Calculated properties

| Compound | Space group | Case | experiment | Method | Remark | Result |
|---|---|---|---|---|---|---|
| PdCu₂Au₂ | No. 12 | - | - | DFT-LDA | - | N(E) within ~0.4 eV of E_F 0.338 states/eV per atom |
| CdAt₂ | No. 164 | - | - | rev-vdW-DF2 | - | bulk modulus B 17 GPa |
| CeNiAl₄ | No. 63 | - | - | HSE | doubtful: the average over energy may be far from the value at the Fermi level itself, and can even change the other way | N(E) within ~0.4 eV of E_F 0.504 states/eV per atom |
| SnGe | P-4m2 | - | - | DFT-LDA | - | N(E) within ~0.4 eV of E_F 0.100 states/eV per atom |
| Hf₆In₂N | No. 164 | - | - | rVV10 | - | calculated band gap 0.00 eV |
| YSc2O4 | Cmcm | neutral Sc-on-Y antisite, 42-atom cell, from the pure elements | - | r²SCAN | - | energy of formation 0.26 eV |
| LiBaP | P-6m2 | (11-20) surface, 17.5 Å film | - | GGA-PBEsol | - | E_vac − E_VBM 2.73 eV |
| Ta₃Nb₄Rh | - | (110) thin film, film thickness ~9 Å | - | HISS | - | N(E) within ~0.2 eV of E_F 0.828 states/eV per atom |
| Cd2HgZnTe4 | Amm2 | Cu substituting for Zn, 1 in 4 | - | DFT-LDA | doubtful: it includes the strain energy of another functional's geometry | energy of substitution 1.14 eV |
| MoPO₄ | No. 63 | - | - | r²SCAN | not the ground state | largest on-site spin moment 1.988 Bohr magnetons |
| RuAsSe | No. 4 | - | - | AK13 | - | calculated maximum gap around the Fermi energy 1.013 eV; calculated ε(lowest unoccupied) − ε(highest occupied) 1.013 eV |
| SrPt₂CuGa | No. 119 | (100) facet, d_slab = 8.3 Å | - | HSE | doubtful: it includes the strain energy of another functional's geometry | specific surface energy 1.04 J/m2 |
| Y₄RuCu₂Zn | No. 166 | - | - | r²SCAN | - | N(E) within ~0.2 eV of E_F 0.638 states/eV per atom |
| Nb₄Cr₄CN₃ | No. 38 | neutral C interstitial (Cᵢ), 24 atoms per supercell, pure elements as reference | - | HSE | doubtful: it includes the strain energy of another functional's geometry | energy of formation 0.92 eV |
| HfRuSi | No. 62 | (100) facet, d_slab = 6.4 Å | - | r²SCAN+D3(BJ)-ATM | - | specific surface energy 3.01 J/m2 |
| Mo₃VS₄Te₄ | No. 44 | neutral missing Mo atom (Va_Mo) (4-fold site), 24 atoms per supercell, pure elements as reference | - | HSE | doubtful: it includes the strain energy of another functional's geometry | energy of formation 3.84 eV |
| Mg₅Zn₃O₈ | No. 139 | substitutional Cd impurity at the Mg site (Cd_Mg) (site 2 of 2), 1-in-10 replacement | - | r²SCAN | - | unit cell dimension a 6.042 Å; c-axis lattice parameter 8.541 Å; ⟨d⟩ from the doped site to its 6 NNs 2.233 Å; relative variation of the volume per atom 2.979 % |
| HfFe4Al | F-43m | W substituting for Hf, 1 in 4 | - | AM05 | doubtful: it includes the strain energy of another functional's geometry | energy of substitution 1.38 eV |
| CeNbO₄ (cerium orthoniobate) | No. 15 | - | - | r²SCAN | - | N(E) within ~0.4 eV of E_F 0.669 states/eV per atom; near-E_F spin polarization 88.82 %; largest on-site spin moment 0.826 Bohr magnetons |
| ZrNbSi | No. 62 | (010) facet, d_slab = 3.6 Å | - | PET-OMAD-S (machine-learned potential) | - | specific surface energy 2.33 J/m2 |
| TiPd14Sn | P4/mmm | neutral Pd vacancy (site 5 of 5), 32-atom cell | - | r²SCAN+D3(BJ)-ATM | - | N(E) within ~0.4 eV of E_F 0.884 states/eV per atom |
| Zr₆C₃O₂ | No. 12 | neutral missing Zr atom (v_Zr) (site 2 of 2), 33-atom simulation cell | - | AM05 | - | N(E) within ~0.4 eV of E_F 0.299 states/eV per atom |
| Sr₃Nb₄O₁₂ | No. 204 | substitutional Ta impurity at the Nb site (Ta_Nb), 1-in-8 replacement | - | HSE | - | energy of substitution -0.52 eV |
| InAl₄Sb₅ | No. 119 | (100) facet, d_slab = 6.6 Å | - | HSE | - | E_vac − E_VBM 5.15 eV |
| FeCo₄ | No. 87 | (101) facet, d_slab = 7.6 Å | - | r²SCAN | - | N(E) within ~0.2 eV of E_F 0.780 states/eV per atom; near-E_F spin polarization -70.50 %; largest on-site spin moment 3.119 Bohr magnetons |
| TaNb₂WP₄ | No. 25 | - | - | HSE12 | doubtful: the average over energy may be far from the value at the Fermi level itself, and can even change the other way | N(E) within ~0.4 eV of E_F 0.264 states/eV per atom |
| Hf₃In₄ | No. 127 | - | - | N12 | - | N(E) within ~0.4 eV of E_F 0.704 states/eV per atom |
| Ca₂Au₃Zn₆ | No. 157 | neutral Au interstitial (Auᵢ), 33-atom simulation cell | - | r²SCAN | - | N(E) within ~0.4 eV of E_F 0.369 states/eV per atom |
| AlPO₄ (aluminum orthophosphate) | No. 63 | neutral missing O atom (v_O) (3-fold site), 48-atom simulation cell | undoped AlPO4 (phase not stated): optical gap = 8.1 eV | r²SCAN+D4 | - | calculated maximum gap around the Fermi energy 5.098 eV; calculated ε(lowest unoccupied) − ε(highest occupied) 5.098 eV |
| Cd₈S₂O₃SeTe₂ | No. 25 | - | - | r²SCAN | doubtful: the cell and its end members may not have kept one structure | ΔH_mix relative to Cd₈S₅SeTe₂ (Pmm2) and Cd₈O₅SeTe₂ (Pmm2) 39.77 meV atom⁻¹ |
| Ta2NbC3 | P-3m1 | (10-10) surface, 8.2 Å film | - | optB88-vdW | doubtful: it includes the strain energy of another functional's geometry | specific surface energy 3.54 J/m2 |
| Sc₂CoRuC₄ | No. 115 | - | - | r²SCAN | - | D_calc 5.712 g cm⁻³; mean nearest-neighbour (NN) spacing 1.767 Å; average nearest-neighbor distance around Ru (CN = 4) 2.071 Å; average nearest-neighbor distance around Co (CN = 4) 2.071 Å |